DFT results

Zr3Ta2Ga3C [P63/mcm] | DFT-r2SCAN | resistivity at 300 K of a square wire 8 nm wide in r2SCAN: 59.7 μΩ cm
trigonal AlGeTeY [P-3m1, trigonal] | DFT-r2SCAN | resistivity at 300 K of a square wire 8 nm wide in r2SCAN: 169.9 μΩ cm
orthorhombic AlPtSc [Pnma, orthorhombic] | DFT-r2SCAN | resistivity at 300 K of a square wire 8 nm wide in r2SCAN: 37.4 μΩ cm